First-principles data

## Ca1 In2 O4 (Fd-3m)
r²SCAN+D3(BJ)-ATM results
remark: doubtful: it includes the strain energy of another functional's geometry
ΔE_f: -2.28 eV/atom

## Cr1 Ta3 V1 W1 (Imm2)
rVV10 results
density of states within about 0.4 eV of the Fermi energy: 1.067 states/eV per atom

## RbInMo2O8 (P-3m1)
r2SCAN results
ΔE_f: -2.14 eV/atom

## Cs1 Ga1 Se2 (C2/c), under an applied pressure of 1 GPa
PBEsol results
mean atomic volume: 31.1 Å3/atom

## Al3 As2 Sb1 (P3m1), under an applied pressure of 4 GPa
PET-MAD-S 1.6 (machine-learned potential) results
mean atomic volume: 23.7 Å3/atom

## Al3 O8 Sc1 Zn2 (R-3m)
r2SCAN results
ΔE_f: -2.93 eV/atom

## Ba1 O3 Zn2 (Immm)
PBEsol results
calculated minimum vertical band gap: 2.016 eV

## Al1 Ti2 (P6_3/mmc)
PBEsol results
ΔE_f: -0.32 eV/atom

## Cl6 In2 Pb1 Sr1 (R3)
PBEsol results
ΔE_f: -1.41 eV/atom

## HfMo2Si2C5 (R3m)
r2SCAN results
softest optical mode frequency at q = 0 (negative if unstable): 16.09 cm⁻¹

## O1 Ti1 Zr2 (C2/c)
r2SCAN results
average distance between Zr and its 2 nearest neighbours: 2.248 Å
average distance between Ti and its 2 nearest neighbours: 2.113 Å

## Sr2AlBiO6 (I4/m)
PBEsol results
mean atomic volume: 12.5 Å3/atom

## O8 Sn1 Sr2 Ti2 (C2/m)
r2SCAN results
ΔE_f: -3.02 eV/atom

## As1 Ga1 In1 N1 (Pmn2_1)
optB88-vdW results
density of states within about 0.4 eV of the Fermi energy: 0.030 states/eV per atom

## In1 Mg1 Rh1 Ti1 (F-43m)
MS1 results
mean atomic volume: 16.6 Å3/atom

## Cu1 In2 Sb1 Se2 (I-4m2)
PBEsol results
K_0: 54 GPa